Simulation summary

[optB88-vdW] GeSb2S4 [I-4m2]: minimum optical phonon frequency ω_min at the Γ point (imaginary modes negative) = -182.5 1/cm
[RS-DDH] C₂N₂Te₂ [No. 19], under 2 GPa pressure: calculated energy gap = 3.36 eV